DFT results

Compound; Symmetry; Case; Functional; Remark; Energy relative to the P4mm structure [meV/atom]
cubic barium titanium oxide; Pm-3m, No. 221; -; GGA-PBE; -; 11.49
cubic lead titanium oxide; Pm-3m, No. 221; started as Pmmm; GGA-PBEsol; -; 15.93
ordered BaZr0.5Ti0.5O3; Fm-3m, No. 225; -; LDA; doubtful: it includes the strain energy of another functional's geometry; -6.01
cubic strontium titanium oxide; Pm-3m, No. 221; started as Pm-3m; SevenNet-l3i5 (machine-learned potential); -; 1.18